{"compound": "surface obtained by adding 9.1 N atoms per nm² to bare Cu(111)", "system": "recoil ejection of N from the surface, 0.66 nm² slab at 0 K, outermost N with 3 bonds to substrate Cu, launched at 5.748 eV along the outward normal, single run", "method": "r2SCAN molecular dynamics", "gain in potential energy (at 6.23 fs) [eV]": 1.21, "gain in potential energy (at 13.92 fs) [eV]": 3.11, "gain in potential energy (at 24.81 fs) [eV]": 4.38, "gain in potential energy (at 37.88 fs) [eV]": 4.91, "gain in potential energy (at 60.34 fs) [eV]": 5.14, "gain in potential energy (at 88.41 fs) [eV]": 5.08}
{"compound": "initially clean Si(100)-p(2×2) (asymmetric dimers) with 6.8 HF/nm² added", "system": "recoil ejection of F from the surface, outward normal impulse on an outermost fluorine atom bound to 1 surface silicon atom, recoil energy 7.334 eV, one trajectory in a 1.18 nm² simulation cell at 0 K", "method": "r2SCAN molecular dynamics", "gain in potential energy (at 6.5 fs) [eV]": 1.62, "gain in potential energy (at 14.32 fs) [eV]": 3.40, "gain in potential energy (at 23.31 fs) [eV]": 4.55, "gain in potential energy (at 39.81 fs) [eV]": 5.63}
{"compound": "surface obtained by adding 7.1 H atoms per nm² to bare W(110)", "system": "recoil ejection of W from the surface, 0 K, 0.85 nm² cell, one trajectory: W kicked outward along the normal with 11.34 eV, 10 W-W and 3 W-H bonds to the surface, 1.07 Å below the topmost atom", "method": "r2SCAN molecular dynamics", "gain in potential energy (at 166.67 fs) [eV]": 9.79, "gain in potential energy (at 216.58 fs) [eV]": 9.88, "gain in potential energy (at 272.83 fs) [eV]": 10.16}
{"compound": "1L MoS2 with 8.6 O_S substitutions per nm²", "system": "recoil ejection of MoO from the surface, outward-normal kick to the whole MoO group incl. shared ligands, 3 Mo-S, 2 Mo-O and 2 O-Mo bonds to the surface, Mo 1.63 Å below the highest atom, 1.40 nm² cell, 0 K, one trajectory, 18.8 eV recoil", "method": "r2SCAN molecular dynamics", "gain in potential energy (at 9.37 fs) [eV]": 2.75, "gain in potential energy (at 19.89 fs) [eV]": 5.23, "gain in potential energy (at 30.86 fs) [eV]": 6.06, "gain in potential energy (at 42.6 fs) [eV]": 6.65, "gain in potential energy (at 55.1 fs) [eV]": 8.54, "gain in potential energy (at 68.93 fs) [eV]": 10.25}
{"compound": "rearranged form of amorphous HfO2 with F, then modified (added HF: 3.3 per nm²)", "system": "recoil ejection of OH from the surface, COM kick to OH along the outward normal, E_recoil = 8.114 eV, 3 O-Hf bonds to slab, group's O at depth 3.07 Å from topmost atom, A_cell = 1.19 nm², T = 0 K, one run", "method": "r2SCAN molecular dynamics", "remark": "a learned potential made the glass", "gain in potential energy (at 5.74 fs) [eV]": 1.10, "gain in potential energy (at 12.19 fs) [eV]": 3.15, "gain in potential energy (at 18.68 fs) [eV]": 4.56, "gain in potential energy (at 29.12 fs) [eV]": 5.44, "gain in potential energy (at 42.58 fs) [eV]": 6.60, "gain in potential energy (at 58.92 fs) [eV]": 6.66}
{"compound": "bare Al(100) surface", "system": "one impact of a neutral 25 eV Ar atom, normal impact on a slab at 0 K, aimed 0.1 Å away from the topmost Al, with a top Al atom 0.10 Å off the incident axis and another Al, 2.1 Å deep, 1.90 Å off it, signed depth from the topmost host atom, negative outward", "method": "r2SCAN molecular dynamics", "remark": "one trajectory, not a mean", "gain in potential energy (at 1.2 fs) [eV]": -0.02, "gain in potential energy (at 7.1 fs) [eV]": 0.05, "gain in potential energy (at 13 fs) [eV]": 0.53, "gain in potential energy (at 19.1 fs) [eV]": 2.55, "gain in potential energy (at 26 fs) [eV]": 11.01, "gain in potential energy (at 27.5 fs) [eV]": 10.37}
{"compound": "fluorinated alpha-Al2O3 (0001) with 15.3 bridge-bonded F/nm²", "system": "recoil ejection of F from the surface, one trajectory, outermost F atom with 2 F-Al bonds to the surface given 13.18 eV at 50° from the outward surface normal, random unshadowed azimuth, cell area 1.37 nm², T = 0 K", "method": "r2SCAN molecular dynamics", "gain in potential energy (at 67.16 fs) [eV]": 9.74}
{"compound": "initially bare TiN(100), then modified (N replaced by 2 O: 8.4 per nm²)", "system": "recoil ejection of TiO from the surface, kick along the outward normal to the group TiO as a whole with ligands that it shared with its neighbours, which has 1 Ti-N, 3 Ti-O and 2 O-Ti bonds to the surface and whose Ti lies 2.55 Å below the highest atom, 0.71 nm² cell at 0 K, one trajectory after a recoil of 12.57 eV", "method": "r2SCAN molecular dynamics", "gain in potential energy (at 99.55 fs) [eV]": 9.59, "gain in potential energy (at 127.61 fs) [eV]": 9.72, "gain in potential energy (at 155.68 fs) [eV]": 9.64, "gain in potential energy (at 189.37 fs) [eV]": 10.05}
{"compound": "α-quartz SiO2(0001) with 9.7 geminal silanols per nm² and an OH-for-F exchange density of 6.3 nm⁻²", "system": "one impact of a neutral 25 eV Ar atom, incidence angle 0°, b = 0.42 Å from the topmost F and b = 1.70 Å from H 0.1 Å below the top, T_slab = 0 K, depth below the uppermost host atom, negative above", "method": "r2SCAN molecular dynamics", "remark": "the total energy wasn't well conserved; one trajectory, not a mean", "gain in potential energy (at 1.2 fs) [eV]": -0.01, "gain in potential energy (at 7.1 fs) [eV]": 0.13, "gain in potential energy (at 13 fs) [eV]": 1.82, "gain in potential energy (at 20.4 fs) [eV]": 9.35, "gain in potential energy (at 34 fs) [eV]": 6.47, "gain in potential energy (at 50.2 fs) [eV]": 10.52}
{"compound": "Mo(110), with half a layer of O in threefold hollows (2×1)", "system": "one impact of a neutral 25 eV Kr atom, incident along the normal, on a line that passes 0.97 Å from Mo 0.1 Å below the top and 1.70 Å from Mo at the top, slab at 0 K, depths below the host's highest atom, negative above it", "method": "r2SCAN molecular dynamics", "remark": "one trajectory, not a mean", "gain in potential energy (at 255.9 fs) [eV]": 8.18, "gain in potential energy (at 339.9 fs) [eV]": 9.34}
{"compound": "Si0.5Ge0.5(100):OH,H with OH at the Si and H at the Ge of each dimer, alternating sides of the row", "system": "recoil ejection of Si(OH) from the surface, Si(OH) given a 8.413 eV kick as a whole normal to and out of the surface, 2 Si-Si and 1 Si-Ge bonds to the surface, Si lying 2.18 Å below the top atom, 1.22 nm² lateral cell, 0 K, one MD run", "method": "r2SCAN molecular dynamics", "gain in potential energy (at 8.79 fs) [eV]": 0.97, "gain in potential energy (at 19.29 fs) [eV]": 3.00, "gain in potential energy (at 29.79 fs) [eV]": 4.58, "gain in potential energy (at 44.79 fs) [eV]": 5.38, "gain in potential energy (at 61.29 fs) [eV]": 5.59, "gain in potential energy (at 80.79 fs) [eV]": 5.91}
{"compound": "initially bare cubic TaN(100), then modified (added F: 2.6 per nm²)", "system": "recoil ejection of F from the surface, outward normal impulse on an outermost fluorine atom bound to 1 surface tantalum atom, recoil energy 6.326 eV, one trajectory in a 0.77 nm² simulation cell at 0 K", "method": "r2SCAN molecular dynamics", "remark": "the fragment may still share charge with the slab where its flight was stopped", "gain in potential energy (at 6.99 fs) [eV]": 1.33, "gain in potential energy (at 15.15 fs) [eV]": 2.80, "gain in potential energy (at 23.18 fs) [eV]": 3.67, "gain in potential energy (at 34.36 fs) [eV]": 4.27, "gain in potential energy (at 46.91 fs) [eV]": 4.59}
{"compound": "reconstructed amorphous InGaZnO4 with OH, then OH replaced by Cl at 5.2 per nm²", "system": "recoil ejection of GaCl from the surface, kick along the outward normal to the group GaCl as a whole with ligands that it shared with its neighbours, which has 3 Ga-O and 1 Cl-In bonds to the surface and whose Ga lies 3.27 Å below the highest atom, 1.16 nm² cell at 0 K, one trajectory after a recoil of 15.49 eV", "method": "r2SCAN molecular dynamics", "remark": "a learned potential made the glass", "gain in potential energy (at 97.3 fs) [eV]": 9.48, "gain in potential energy (at 119.8 fs) [eV]": 9.88, "gain in potential energy (at 145.3 fs) [eV]": 10.34, "gain in potential energy (at 172.3 fs) [eV]": 10.20, "gain in potential energy (at 199.3 fs) [eV]": 10.07}
{"compound": "bare (100)-oriented MgO surface", "system": "one impact of a neutral 35 eV Ar atom, at normal incidence, aiming point 0.1 Å from the highest-lying atom (O), impact line 0.09 Å from top O and 0.10 Å from Mg 2.1 Å deeper than the top, slab temperature 0 K, depths taken below the host's highest atom, negative above it", "method": "r2SCAN molecular dynamics", "remark": "the total energy wasn't well conserved; one trajectory, not a mean", "gain in potential energy (at 1 fs) [eV]": -0.03, "gain in potential energy (at 6 fs) [eV]": 0.09, "gain in potential energy (at 11 fs) [eV]": 1.25, "gain in potential energy (at 16.3 fs) [eV]": 7.41, "gain in potential energy (at 19.9 fs) [eV]": 12.31, "gain in potential energy (at 23.9 fs) [eV]": 15.45}